Calculated properties

Q: What does DFT-r2SCAN give for the Sb(B) defect in hexagonal ZrB2 [P6/mmm, no. 191] (chemical potentials bounded by the elemental phases or spontaneous vacancy formation, competing compounds not considered) (remark: not checked against measurements; may not be converged with the cell's size)?
A: The Sb impurity formation energy in the Zr-rich limit, referenced to bulk Sb is 5.97 eV and the Sb impurity formation energy in the B-rich limit, referenced to bulk Sb is 7.57 eV.

Task: estimate the PBEsol on r2SCAN geometries result for the Mo(Ti) defect in orthorhombic TiSi [Pnma, no. 62] (chemical potentials bounded by the elemental phases or spontaneous vacancy formation, competing compounds not considered) (remark: not checked against measurements).
Answer: Mo impurity formation energy in the Ti-rich limit, referenced to bulk Mo 1.02 eV and Mo impurity formation energy in the Si-rich limit, referenced to bulk Mo -0.69 eV